BiSb5Te9 (space group Cm), sheet, 2 layers by r²SCAN+D3(BJ) => computed smallest valence-to-conduction band gap at the same k-point 0.665 eV